{"formula": "Sr₃MgSe₄", "sg": "P4/mmm", "xc": "r2SCAN meta-GGA", "density [g/cm³]": 4.365, "mean distance to the nearest neighbour [Å]": 2.926, "lattice constant a [Å]": 4.352, "lattice constant c [Å]": 12.11, "mean distance from Se to its 6 nearest neighbours [Å]": 3.062}
{"formula": "Ge₂InGaBi₂Se₂", "sg": "P3m1", "case": "(2,2) superlattice", "xc": "HSE06+D3", "density [g/cm³]": 6.297, "mean distance to the nearest neighbour [Å]": 2.587, "lattice constant a [Å]": 4.103, "lattice constant c [Å]": 32.76, "mean distance from Ga to its 4 nearest neighbours [Å]": 2.529, "mean distance from In to its 4 nearest neighbours [Å]": 2.647}